Computed values

## AsFeNi₂O₆ (space group R3, no. 146), at a temperature of 300 K
r2SCAN+U results
cubic anharmonic force as a percentage of the harmonic force at classical thermal displacements: 13
Γ_4ph as a percentage of Γ_total for heat-carrying phonons: 4
percentage contribution of tunneling to thermal conductivity: 2

## BeLiSb (space group P6₃mc, no. 186), at a temperature of 300 K
r2SCAN results
cubic anharmonic force as a percentage of the harmonic force at classical thermal displacements: 20
Γ_4ph as a percentage of Γ_total for heat-carrying phonons: 17
percentage contribution of tunneling to thermal conductivity: 1

## As₂Cd (space group I4₁22, no. 98), at a temperature of 600 K
r2SCAN+rVV10 results
cubic anharmonic force as a percentage of the harmonic force at classical thermal displacements: 25
Γ_4ph as a percentage of Γ_total for heat-carrying phonons: 20
percentage contribution of tunneling to thermal conductivity: 8

## BaGa₄O₈Sr (space group Imm2, no. 44), at a temperature of 600 K
r2SCAN results
cubic anharmonic force as a percentage of the harmonic force at classical thermal displacements: 25
Γ_4ph as a percentage of Γ_total for heat-carrying phonons: 24
percentage contribution of tunneling to thermal conductivity: 39

## Na₂O₃Ti (space group C2/c, no. 15), at a temperature of 300 K
r2SCAN results
cubic anharmonic force as a percentage of the harmonic force at classical thermal displacements: 17
Γ_4ph as a percentage of Γ_total for heat-carrying phonons: 7
percentage contribution of tunneling to thermal conductivity: 6

## β-Ga2O3 (space group C2/m), at 300 K
r2SCAN results
cubic anharmonic force as a percentage of the harmonic force at classical thermal displacements: 14
Γ_4ph as a percentage of Γ_total for heat-carrying phonons: 5
percentage contribution of tunneling to thermal conductivity: 2

## Ga2SbP (space group I-42d), at 300 K
r2SCAN results
cubic anharmonic force as a percentage of the harmonic force at classical thermal displacements: 17
Γ_4ph as a percentage of Γ_total for heat-carrying phonons: 13
percentage contribution of tunneling to thermal conductivity: 0.00

## Bi₂NiO₆ (space group P4₂/mnm, no. 136), at a temperature of 600 K
r2SCAN+U results
cubic anharmonic force as a percentage of the harmonic force at classical thermal displacements: 22
Γ_4ph as a percentage of Γ_total for heat-carrying phonons: 12
percentage contribution of tunneling to thermal conductivity: 7

## As₄MgSn₂Zn (space group I4̄, no. 82), at a temperature of 300 K
r2SCAN+rVV10 results
cubic anharmonic force as a percentage of the harmonic force at classical thermal displacements: 18
Γ_4ph as a percentage of Γ_total for heat-carrying phonons: 11
percentage contribution of tunneling to thermal conductivity: 1

## r-BS (space group R-3m), at 600 K
r2SCAN+rVV10 results
cubic anharmonic force as a percentage of the harmonic force at classical thermal displacements: 16
Γ_4ph as a percentage of Γ_total for heat-carrying phonons: 6
percentage contribution of tunneling to thermal conductivity: 0.00

## AgNi₂S₄V (space group P4̄2m, no. 111), at a temperature of 600 K
r2SCAN results
cubic anharmonic force as a percentage of the harmonic force at classical thermal displacements: 29
Γ_4ph as a percentage of Γ_total for heat-carrying phonons: 36
percentage contribution of tunneling to thermal conductivity: 18

## CaGe₂O₁₀SrTi₂ (space group P2₁, no. 4), at a temperature of 600 K
r2SCAN results
cubic anharmonic force as a percentage of the harmonic force at classical thermal displacements: 22
Γ_4ph as a percentage of Γ_total for heat-carrying phonons: 14
percentage contribution of tunneling to thermal conductivity: 48

## Bi₂Se₄Sr (space group R3̄m, no. 166), at a temperature of 300 K
r2SCAN+rVV10 results
cubic anharmonic force as a percentage of the harmonic force at classical thermal displacements: 21
Γ_4ph as a percentage of Γ_total for heat-carrying phonons: 8
percentage contribution of tunneling to thermal conductivity: 9

## downeyite (O₂Se), at a temperature of 300 K
r2SCAN+rVV10 results
cubic anharmonic force as a percentage of the harmonic force at classical thermal displacements: 15
Γ_4ph as a percentage of Γ_total for heat-carrying phonons: 18
percentage contribution of tunneling to thermal conductivity: 13

## CaMg₄S₅ (space group C2/m, no. 12), at a temperature of 300 K
r2SCAN results
cubic anharmonic force as a percentage of the harmonic force at classical thermal displacements: 18
Γ_4ph as a percentage of Γ_total for heat-carrying phonons: 16
percentage contribution of tunneling to thermal conductivity: 10

## AlF₂Na₅O₈P₂ (space group P3̄, no. 147), at a temperature of 300 K
r2SCAN results
cubic anharmonic force as a percentage of the harmonic force at classical thermal displacements: 14
Γ_4ph as a percentage of Γ_total for heat-carrying phonons: 15
percentage contribution of tunneling to thermal conductivity: 57

## In₂Se₄Te (space group I4/m, no. 87), at a temperature of 300 K
r2SCAN+rVV10 results
cubic anharmonic force as a percentage of the harmonic force at classical thermal displacements: 18
Γ_4ph as a percentage of Γ_total for heat-carrying phonons: 11
percentage contribution of tunneling to thermal conductivity: 2

## Sr6InCr(BO3)6 (space group R-3), at 300 K
r2SCAN+U results
cubic anharmonic force as a percentage of the harmonic force at classical thermal displacements: 13
Γ_4ph as a percentage of Γ_total for heat-carrying phonons: 6
percentage contribution of tunneling to thermal conductivity: 14

## orthorhombic FeGdO₃, at a temperature of 600 K
r2SCAN+U results
cubic anharmonic force as a percentage of the harmonic force at classical thermal displacements: 20
Γ_4ph as a percentage of Γ_total for heat-carrying phonons: 13
percentage contribution of tunneling to thermal conductivity: 22

## AlLi₃N₂ (space group Ia3̄, no. 206), at a temperature of 300 K
r2SCAN results
cubic anharmonic force as a percentage of the harmonic force at classical thermal displacements: 15
Γ_4ph as a percentage of Γ_total for heat-carrying phonons: 3
percentage contribution of tunneling to thermal conductivity: 13

## Mg2CdSe3 (space group Cc), at 300 K
r2SCAN+rVV10 results
cubic anharmonic force as a percentage of the harmonic force at classical thermal displacements: 23
Γ_4ph as a percentage of Γ_total for heat-carrying phonons: 15

## Bi₂CoO₈Ru (space group Cmmm, no. 65), at a temperature of 600 K
r2SCAN+U results
cubic anharmonic force as a percentage of the harmonic force at classical thermal displacements: 22
Γ_4ph as a percentage of Γ_total for heat-carrying phonons: 11
percentage contribution of tunneling to thermal conductivity: 8

## olivine-type CaInS₄Yb, at a temperature of 600 K
r2SCAN+rVV10 results
cubic anharmonic force as a percentage of the harmonic force at classical thermal displacements: 30
Γ_4ph as a percentage of Γ_total for heat-carrying phonons: 16
percentage contribution of tunneling to thermal conductivity: 10

## BF₃OSr (space group P2₁/c, no. 14), at a temperature of 600 K
r2SCAN results
cubic anharmonic force as a percentage of the harmonic force at classical thermal displacements: 19
Γ_4ph as a percentage of Γ_total for heat-carrying phonons: 22
percentage contribution of tunneling to thermal conductivity: 37

## Al₂N₄Sr₃ (space group Pnna, no. 52), at a temperature of 600 K
r2SCAN results
cubic anharmonic force as a percentage of the harmonic force at classical thermal displacements: 20
Γ_4ph as a percentage of Γ_total for heat-carrying phonons: 11
percentage contribution of tunneling to thermal conductivity: 31

## clinohedrite (CaZnSiO₄·H₂O), at a temperature of 300 K
r2SCAN results
cubic anharmonic force as a percentage of the harmonic force at classical thermal displacements: 16
Γ_4ph as a percentage of Γ_total for heat-carrying phonons: 8
percentage contribution of tunneling to thermal conductivity: 8

## CaMo₂O₄ (space group Fd3̄m, no. 227), at a temperature of 300 K
r2SCAN+U results
cubic anharmonic force as a percentage of the harmonic force at classical thermal displacements: 18
Γ_4ph as a percentage of Γ_total for heat-carrying phonons: 13
percentage contribution of tunneling to thermal conductivity: 4

## half-Heusler YPdBi (space group F-43m), at 300 K
r2SCAN results
cubic anharmonic force as a percentage of the harmonic force at classical thermal displacements: 17
Γ_4ph as a percentage of Γ_total for heat-carrying phonons: 6
percentage contribution of tunneling to thermal conductivity: 1

## ordered Sr₀.₅Ca₁.₅Si (space group Pmc2₁, no. 26), at a temperature of 300 K
r2SCAN results
cubic anharmonic force as a percentage of the harmonic force at classical thermal displacements: 17
Γ_4ph as a percentage of Γ_total for heat-carrying phonons: 9
percentage contribution of tunneling to thermal conductivity: 13

## O₄SnZr (space group I4̄m2, no. 119), at a temperature of 300 K
r2SCAN results
cubic anharmonic force as a percentage of the harmonic force at classical thermal displacements: 13
Γ_4ph as a percentage of Γ_total for heat-carrying phonons: 6
percentage contribution of tunneling to thermal conductivity: 1

## CaMg2AsP (space group P3m1), at 600 K
r2SCAN results
cubic anharmonic force as a percentage of the harmonic force at classical thermal displacements: 25
Γ_4ph as a percentage of Γ_total for heat-carrying phonons: 10
percentage contribution of tunneling to thermal conductivity: 5

## Ca₄CeN₄ (space group C2/m, no. 12), at a temperature of 600 K
r2SCAN results
cubic anharmonic force as a percentage of the harmonic force at classical thermal displacements: 21
Γ_4ph as a percentage of Γ_total for heat-carrying phonons: 12
percentage contribution of tunneling to thermal conductivity: 21